Calculated properties

With LAK on r²SCAN geometries, we obtain for an O atom (bonded to 2 Ga and 2 Zn; 3.84 Å from the defect) at interstitial H (charge -1; as H on metal; nearest metals Ga at 1.6 Å, Zn at 2.5 Å, Zn at 3.0 Å, Zn at 3.1 Å and Zn at 3.2 Å) in non-crystalline Ga-Zn oxide of metal composition Ga:Zn = 2:1 (remark: such values missed their lab check; a learned potential made the glass; usually not the lowest form at this charge) an oxygen-17 quadrupolar coupling C_Q of 3.93 MHz.
With r²SCAN with semicore states, we obtain for an O atom (bonded to 3 Ga at 1.82 to 2.08 Å) in amorphous InGaZnO_x (In/Ga/Zn molar ratio 1/4/1) (pristine structure from quench run 3) (remark: such values missed their lab check; a learned potential made the glass) an oxygen-17 quadrupolar coupling C_Q of 6.30 MHz.
Calculations on an O atom (bonded to 1 In and 2 Ga at 1.85 to 2.17 Å) in non-crystalline In-Ga oxide of metal composition In:Ga = 2:1 (pristine structure from quench run 6) with LAK on r²SCAN geometries (remark: such values missed their lab check; a learned potential made the glass) yield an oxygen-17 quadrupolar coupling C_Q of 5.40 MHz.
Calculations on an O atom (bonded to 3 In and 1 Ga; 3.41 Å from the defect) at an O vacancy holding one H (charge +1; as H on metal; the missing O was bonded to 3 In and 1 Ga; nearest metals Ga at 2.0 Å, In at 2.1 Å, In at 2.2 Å, In at 2.4 Å and In at 3.6 Å) in non-crystalline In-Ga oxide of metal composition In:Ga = 3:1 with LAK on r²SCAN geometries (remark: such values missed their lab check; a learned potential made the glass) yield an oxygen-17 quadrupolar coupling C_Q of 2.59 MHz.
Calculations on an O atom (bonded to 2 Ga and 2 Zn; 3.83 Å from the defect) at an O vacancy holding one H (charge +1; as H on metal; the missing O was bonded to 3 Ga; nearest metals Ga at 1.6 Å, Ga at 1.9 Å, Ga at 3.0 Å, Ga at 3.2 Å and Ga at 3.6 Å) in non-crystalline Ga-Zn oxide of metal composition Ga:Zn = 5:1 with HSE06 on r²SCAN geometries (remark: such values missed their lab check; a learned potential made the glass; includes a lasting rearrangement of the glass) yield an oxygen-17 quadrupolar coupling C_Q of 4.34 MHz.
With r²SCAN with semicore states, we obtain for an O atom (bonded to 1 In and 2 Ga at 1.83 to 2.11 Å) in amorphous InGaZnO_x (In/Ga/Zn molar ratio 3/2/1) (pristine structure from quench run 6) (remark: such values missed their lab check; a learned potential made the glass) an oxygen-17 quadrupolar coupling C_Q of 4.90 MHz.
With r²SCAN with semicore states, we obtain for an O atom (bonded to 1 Ga and 2 Zn at 1.84 to 1.98 Å) in amorphous Ga-Zn oxide (Ga:Zn = 1:2) (defect-free, quenched sample 6) (remark: such values missed their lab check; a learned potential made the glass) an oxygen-17 quadrupolar coupling C_Q of 4.32 MHz.
Calculations on an O atom (bonded to 1 In and 2 Ga at 1.84 to 2.10 Å) (the higher in coupling of 2 such) in amorphous InGaZnO_x (In/Ga/Zn molar ratio 2/3/1) (pristine structure from quench run 4) with LAK on r²SCAN geometries (remark: such values missed their lab check; a learned potential made the glass) yield an oxygen-17 quadrupolar coupling C_Q of 4.30 MHz.
Calculations on an O atom (bonded to 2 In and 1 Zn; 2.89 Å from the defect) at an O vacancy holding two H (charge +2; as one H on metal and a hydroxyl; the missing O was bonded to 4 In; nearest metals In at 1.9 Å, In at 2.4 Å, In at 2.5 Å, In at 2.9 Å and Zn at 3.5 Å) in non-crystalline In-Zn oxide of metal composition In:Zn = 2:1 with r²SCAN (remark: such values missed their lab check; a learned potential made the glass) yield an oxygen-17 quadrupolar coupling C_Q of 4.72 MHz and a η$_Q$ of 0.53.
Calculations on an O atom (bonded to 3 Ga; 2.36 Å from the defect) at an O vacancy holding two H (charge 0; as two H on metals; the missing O was bonded to 3 Ga; nearest metals Ga at 2.0 Å, Ga at 2.1 Å, Ga at 2.5 Å, Ga at 3.4 Å and In at 3.5 Å) in non-crystalline In-Ga oxide of metal composition In:Ga = 1:5 with r²SCAN (remark: such values missed their lab check; a learned potential made the glass) yield an oxygen-17 quadrupolar coupling C_Q of 5.35 MHz and a η$_Q$ of 0.43.
Calculations on an O atom (bonded to 2 In, 1 Ga and 1 Zn; 3.43 Å from the defect) at interstitial H (charge +1; as a hydroxyl; nearest metals Ga at 2.5 Å, Ga at 2.5 Å, Zn at 2.6 Å, In at 2.7 Å and In at 2.7 Å) in amorphous InGaZnO_x (In/Ga/Zn molar ratio 2/1/2) with HSE06 on r²SCAN geometries (remark: such values missed their lab check; a learned potential made the glass; includes a lasting rearrangement of the glass) yield an oxygen-17 quadrupolar coupling C_Q of -2.08 MHz.
With LAK on r²SCAN geometries, we obtain for an O atom (bonded to 2 Ga and 2 Zn; 3.88 Å from the defect) at an O vacancy holding two H (charge +2; as one H on metal and a hydroxyl; the missing O was bonded to 1 Ga and 3 Zn; nearest metals Ga at 1.8 Å, Zn at 1.9 Å, Zn at 2.5 Å, Ga at 3.2 Å and Zn at 3.2 Å) in non-crystalline Ga-Zn oxide of metal composition Ga:Zn = 1:5 (remark: such values missed their lab check; a learned potential made the glass) an oxygen-17 quadrupolar coupling C_Q of 1.97 MHz.
Calculations on an O atom (bonded to 3 Ga; 2.94 Å from the defect) at interstitial H (charge -1; as a hydroxyl; nearest metals Ga at 2.4 Å, Ga at 2.5 Å, Ga at 2.7 Å, Ga at 2.9 Å and Ga at 3.2 Å) in amorphous Ga$_2$O$_3$ with r²SCAN (remark: such values missed their lab check; a learned potential made the glass; metals trap two of the electrons; includes a lasting rearrangement of the glass) yield an oxygen-17 quadrupolar coupling C_Q of 6.18 MHz and a η$_Q$ of 0.15.
Calculations on an O atom (bonded to 1 Ga and 2 Zn; 3.52 Å from the defect) at interstitial H (charge +1; as a hydroxyl; nearest metals Zn at 2.5 Å, Zn at 2.5 Å, Zn at 2.5 Å, Zn at 2.6 Å and Zn at 2.8 Å) in amorphous InGaZnO_x (In/Ga/Zn molar ratio 5/1/6) with HSE06 on r²SCAN geometries (remark: such values missed their lab check; a learned potential made the glass; includes a lasting rearrangement of the glass) yield an oxygen-17 quadrupolar coupling C_Q of 5.54 MHz.
Calculations on an O atom (bonded to 4 In; 3.41 Å from the defect) at an O vacancy (charge +2; the missing O was bonded to 3 In; nearest metals In at 2.2 Å, In at 2.4 Å, In at 2.6 Å, In at 3.0 Å and In at 3.4 Å) in amorphous In$_2$O$_3$ with r²SCAN (remark: such values missed their lab check; a learned potential made the glass) yield an oxygen-17 quadrupolar coupling C_Q of -2.50 MHz and a η$_Q$ of 0.80.
Calculations on an O atom (bonded to 2 In and 2 Zn; 3.04 Å from the defect) at an O vacancy with one H 2.4 Å away (charge -1; as H on metal; the missing O was bonded to 2 In and 2 Zn; the metals nearest to the vacant site are In at 1.8 Å, Zn at 2.2 Å, In at 2.4 Å, Zn at 2.4 Å and Zn at 3.5 Å) in non-crystalline In-Zn oxide of metal composition In:Zn = 1:2 with HSE06 on r²SCAN geometries (remark: such values missed their lab check; a learned potential made the glass; it may ionize in a larger cell; metals trap two of the electrons, and in HSE06 such forms are almost never as stable as charge +1) yield an oxygen-17 quadrupolar coupling C_Q of 2.05 MHz.
Calculations on an O atom (bonded to 1 In and 3 Zn; 3.15 Å from the defect) at an O vacancy with one H 2.6 Å away (charge +1; as H on metal; the missing O was bonded to 1 In and 3 Zn; the metals nearest to the vacant site are Zn at 2.4 Å, Zn at 2.6 Å, Zn at 2.7 Å, In at 2.9 Å and Zn at 3.1 Å) in non-crystalline In-Zn oxide of metal composition In:Zn = 1:5 with HSE06 on r²SCAN geometries (remark: such values missed their lab check; a learned potential made the glass; includes a lasting rearrangement of the glass) yield an oxygen-17 quadrupolar coupling C_Q of -2.15 MHz.
With HSE06 on r²SCAN geometries, we obtain for an O atom (bonded to 2 Ga and 1 Zn; 3.23 Å from the defect) at an O vacancy (charge 0; the missing O was bonded to 2 Ga and 1 Zn; nearest metals Zn at 1.5 Å, Ga at 1.6 Å, Ga at 2.5 Å, Zn at 3.0 Å and Ga at 3.3 Å) in non-crystalline Ga-Zn oxide of metal composition Ga:Zn = 1:1 (remark: such values missed their lab check; a learned potential made the glass) an oxygen-17 quadrupolar coupling C_Q of 6.07 MHz.
Calculations on an O atom (bonded to 2 In, 1 Ga and 1 Zn; 2.74 Å from the defect) at interstitial H (charge -1; as a hydroxyl; nearest metals Ga at 2.2 Å, Zn at 2.3 Å, In at 2.4 Å, In at 3.0 Å and In at 3.0 Å) in amorphous InGaZnO_x (In/Ga/Zn molar ratio 2/1/1) with LAK on r²SCAN geometries (remark: such values missed their lab check; a learned potential made the glass; it may ionize in a larger cell; metals trap two of the electrons, and in HSE06 such forms are almost never as stable as charge +1) yield an oxygen-17 quadrupolar coupling C_Q of -3.15 MHz.
Calculations on an O atom (bonded to 2 In and 1 Zn; 3.20 Å from the defect) at an O vacancy with one H 2.3 Å away (charge -1; as H on metal; the missing O was bonded to 1 In and 3 Zn; the metals nearest to the vacant site are In at 1.5 Å, Zn at 1.7 Å, Zn at 1.9 Å, Zn at 2.4 Å and Zn at 3.4 Å) in non-crystalline In-Zn oxide of metal composition In:Zn = 1:1 with LAK on r²SCAN geometries (remark: such values missed their lab check; a learned potential made the glass; it may ionize in a larger cell; metals trap two of the electrons, and in HSE06 such forms are almost never as stable as charge +1) yield an oxygen-17 quadrupolar coupling C_Q of 3.44 MHz.
With LAK on r²SCAN geometries, we obtain for an O atom (bonded to 4 In at 2.10 to 2.27 Å) in amorphous In-Zn oxide (In:Zn = 5:1) (defect-free, quenched sample 7) (remark: such values missed their lab check; a learned potential made the glass) an oxygen-17 quadrupolar coupling C_Q of 1.81 MHz.
Calculations on an O atom (bonded to 2 In and 2 Zn; 2.85 Å from the defect) at an O vacancy with one H 2.6 Å away (charge -1; as H on metal; the missing O was bonded to 3 In and 1 Zn; the metals nearest to the vacant site are Ga at 1.7 Å, In at 1.7 Å, In at 2.5 Å, In at 2.9 Å and Zn at 3.2 Å) in amorphous InGaZnO_x (In/Ga/Zn molar ratio 4/1/1) with r²SCAN (remark: such values missed their lab check; a learned potential made the glass; metals trap two of the electrons, and in HSE06 such forms are almost never as stable as charge +1) yield an oxygen-17 quadrupolar coupling C_Q of 1.91 MHz and a η$_Q$ of 0.63.
Calculations on an O atom (bonded to 1 In, 1 Ga and 1 Zn; 2.90 Å from the defect) at interstitial H (charge +1; as a hydroxyl; nearest metals Ga at 2.4 Å, Ga at 2.6 Å, In at 2.8 Å, In at 3.1 Å and Zn at 3.3 Å) in InGaZnO$_4$ (amorphous, low density, 5.24 g/cm³) with r²SCAN (remark: such values missed their lab check; a learned potential made the glass; includes a lasting rearrangement of the glass) yield an oxygen-17 quadrupolar coupling C_Q of 5.12 MHz and a η$_Q$ of 0.24.
With HSE06 on r²SCAN geometries, we obtain for an O atom (bonded to 3 In and 1 Ga; 3.55 Å from the defect) at interstitial H (charge +1; as a hydroxyl; nearest metals In at 2.5 Å, Zn at 2.6 Å, In at 2.6 Å, Zn at 2.7 Å and Zn at 2.8 Å) in amorphous InGaZnO_x (In/Ga/Zn molar ratio 2/1/3) (remark: such values missed their lab check; a learned potential made the glass) an oxygen-17 quadrupolar coupling C_Q of 2.76 MHz.
With r²SCAN with semicore states, we obtain for an O atom (bonded to 3 Ga at 1.89 to 1.93 Å) in non-crystalline In-Ga oxide of metal composition In:Ga = 1:2 (pristine structure from quench run 4) (remark: such values missed their lab check; a learned potential made the glass) an oxygen-17 quadrupolar coupling C_Q of 6.19 MHz.